Computed values

## MgAg15 in P4/mmm, no spin
r²SCAN results
enthalpy of formation: -0.03 eV per atom

## Co25Ru4 in I-43m
r²SCAN results
enthalpy of formation: 0.04 eV per atom

## VCdO₃ in Pnma
r²SCAN results
enthalpy of formation: -2.13 eV per atom

## AlNi₂Si in P2₁
r²SCAN results
enthalpy of formation: -0.57 eV per atom

## Al₂Mn in P4/mmm
r²SCAN results
enthalpy of formation: -0.16 eV per atom

## Hg₄Mg₄Si₈P₁₅N in P1
r²SCANh results
enthalpy of formation: -0.35 eV per atom

## MgSc6S8 in P-1
r²SCAN results
enthalpy of formation: -2.10 eV per atom

## SnSiO₃ in P2/c
r²SCAN0 results
enthalpy of formation: -2.35 eV per atom

## Ba2Nb5O9 in P4/mmm
r²SCAN+rVV10 results
enthalpy of formation: -2.88 eV per atom

## Nb54O in P4/mmm, no spin
r²SCAN results
enthalpy of formation: -0.08 eV per atom

## CuSc₃Si₂ in Pnma
r²SCAN results
enthalpy of formation: -0.70 eV per atom

## Pb7Bi4Se13 in C2/m
r²SCAN results
enthalpy of formation: -0.57 eV per atom

## ZnPt₂Ba₆ in P-31m
r²SCAN results
enthalpy of formation: -0.51 eV per atom

## Zr₂HfMg₂ in I4/mmm
r²SCAN results
enthalpy of formation: -0.03 eV per atom

## In₂AgAsTe₂ in I-4m2
r²SCAN results
enthalpy of formation: -0.37 eV per atom

## Mg₇PbGe₈O₂₄ in R3, nonmagnetic calculation
r²SCAN+U results
enthalpy of formation: -2.28 eV per atom